Calculated properties

* Cd1 Hg3 S5 Zn1 (R3m, No. 160): Stillinger-Weber (force field) elastic constant C44 25.94 GPa, ν (Hill average) 0.325, polycrystalline longitudinal sound velocity 4.177 km s⁻¹, polycrystalline transverse sound velocity 2.128 km s⁻¹, Debye temperature from elastic constants 246.5 K
* Mo6 Ta2 Ti1 Zr1 (Amm2, No. 38), -1% isotropic strain within the (001) plane: PBEsol density of electronic states g(E) within roughly 0.2 eV on either side of the Fermi level 0.821 states/eV per atom, E(ε) − E(0) 3.193 meV atom⁻¹, average in-plane stress (tensile positive) -3.317 GPa
* Gd1 O1 Si1 (C2/m, No. 12): PBEsol cell length a 6.575 Å, b lattice parameter 3.797 Å, cell length c 8.621 Å, calculated density 6.424 g cm⁻³, mean distance to the closest neighbouring atom 2.306 Å, angle between the a and c axes of the conventional cell 104.7 °
* Al1 Ni2 Ta1 (Fm-3m, No. 225), cell parameters taken from TaNi2Ga: LDA total magnetic moment per atom 0.00 μ_B/atom
* Sn2ZrS3Se3 (P3m1), at 2 GPa: PET-OMAD-S+D3(BJ) (machine-learned potential) average volume per atom 21.3 Å³ per atom
* V2Al (Fmmm): N12 average volume per atom 13.4 Å³ per atom
* K3WS4 (I-43m): r2SCAN cell length a 7.695 Å, calculated density 3.130 g cm⁻³, mean distance to the closest neighbouring atom 2.579 Å, average distance between K and its 4 nearest neighbours 3.142 Å
* stannite Cu2HgSiTe4: r2SCAN cell length a 6.152 Å, cell length c 11.84 Å, calculated density 6.419 g cm⁻³, mean distance to the closest neighbouring atom 2.596 Å, min. Cu–1NN distance 2.572 Å, largest Cu–ligand distance in the first coordination shell 2.572 Å; vs measured: a = 6.095 Å (tetragonal), density 6.5416 g/cm³ (tetragonal, calculated from X-ray cell)